Within r2SCAN+rVV10//rev-vdW-DF2, SiBr<sub>3</sub>I_ads → SiBr<sub>3</sub>_ads + I_ads on silicon-terminated tetragonal WSi<sub>2</sub>(112) (remark: the same calculation in rev-vdW-DF2 missed its lab check) is found to have an apparent activation energy relative to the gas-phase reactant of -0.67 eV.
the dissociation of adsorbed N<sub>2</sub>H<sub>4</sub> into 2 adsorbed NH<sub>2</sub> on Ru(0001) at an acac precoverage of 1.9 nm⁻² (1.59 nm² cell, acac: acetylacetonate) was studied in optB88-vdW//rev-vdW-DF2 (remark: the same calculation in rev-vdW-DF2 missed its lab check on clean surfaces' barriers; any barrier to entering the layer is left out), where its apparent activation energy relative to the gas-phase reactant equals -1.72 eV.
Within RPBE//rev-vdW-DF2, the reaction Si3H8* → SiH3SiH2* + SiH3* on Si-terminated C54-TiSi2(111) precovered with 10.3 Cl per nm² (1.36 nm² cell) (remark: the layer has a lower arrangement that the search missed; the saddle has no imaginary mode on a rigid slab; the surface itself rearranges; counts from the reactant's rearranged layer; the top may be too high, as its layer is in a higher form than the reactant's; may include a further rebuilding of the surface) is found to have an apparent activation energy relative to the gas-phase reactant of 3.60 eV.
Within r2SCAN+rVV10//rev-vdW-DF2, the reaction HCN* → CN* + H* on Al/Ni-terminated NiAl(110) precovered with 7.5 Al(CH3) per nm² (0.94 nm² cell) (remark: the same calculation in rev-vdW-DF2 missed its lab check on clean surfaces' barriers; the barrier may be too high, as the path starts above the reactants' lowest state; the saddle has no imaginary mode on a rigid slab; the layer rearranges into a higher form than its reference, and a lower one may exist) is found to have an apparent activation energy relative to the gas-phase reactant of 1.45 eV and a transition-state energy relative to that on the clean surface, both referenced to the gas phase of 1.88 eV.
MoO<sub>2</sub>Br<sub>2</sub>* → MoOBr<sub>2</sub>* + O* on Mo(110) already carrying 10.7 × 10¹⁴ H adatoms/cm² (simulation cell of 1.12 nm² in the surface plane) was studied in RPBE//rev-vdW-DF2 (remark: the layer rearranges into a higher form than its reference, and a lower one may exist), where its apparent activation energy relative to the gas-phase reactant equals -1.85 eV and its transition-state energy relative to that on the clean surface, both referenced to the gas phase equals 1.12 eV.
the bond-breaking step C<sub>2</sub>H<sub>2</sub>* → CHC* + hydrogen adatom on rhodium (111) with a preadsorbed CH<sub>3</sub>C density of 4.0 nm⁻² (simulation cell of 1.01 nm² in the surface plane) was studied in rev-vdW-DF2 (remark: this method missed its lab check on clean surfaces' barriers; any barrier to entering the layer is left out), where its apparent activation energy relative to the gas-phase reactant equals -1.72 eV.
Within optB88-vdW//rev-vdW-DF2, WOBr4* → WBr4* + O* on W(110) (remark: the same calculation in rev-vdW-DF2 missed its lab check; only an estimate, as no saddle converged; a reactant or product has no intact minimum) is found to have an apparent activation energy relative to the gas-phase reactant of -4.91 eV.
Within r2SCAN+rVV10//rev-vdW-DF2, the reaction Si3H8* → SiH3SiH2SiH2* + H* on Si-terminated tetragonal MoSi2(112) precovered with 16.9 Si per nm² (1.24 nm² cell) (remark: the same calculation in rev-vdW-DF2 missed its lab check on clean surfaces' barriers; the layer has a lower arrangement that the search missed; the surface itself rearranges; counts from the reactant's rearranged layer) is found to have an apparent activation energy relative to the gas-phase reactant of -0.09 eV and a transition-state energy relative to that on the clean surface, both referenced to the gas phase of 0.11 eV.